Computed values

PBEsol predicts that CrB4 (Immm) has an elastic Debye temperature of 1327 K.